Computed values

compound	symmetry	system	theory	remark	result	experiment
rhombohedral CuFeO₂	-	-	AM05	the same as without the splitting, since it is a metal in AM05	highest zone-centre mode frequency (LO/TO splitting included) 673 cm^-1	-
Al	-	-	r2SCAN+D3	-	effective isotropic shear modulus μ 47.6 GPa; aggregate Young's modulus 123 GPa; aggregate Poisson's ratio 0.291; C11 153 GPa; C12 70.5 GPa; C13 70.5 GPa	shear modulus 25 GPa, Young's modulus 70 GPa (fcc), Poisson's ratio 0.33 (fcc), C11 108 GPa (fcc), C12 61.3 GPa (fcc)
Ru	-	-	r2SCAN, Reuss's bound at 300 K	-	B_0 328 GPa	bulk modulus 320.8 GPa (300 K)
potassium gold tin sulfide K₂Au₂SnS₄	#2	on the r2SCAN+rVV10 structure	QSGW with the vertex	-	computed direct gap E_g^dir 3.75 eV	-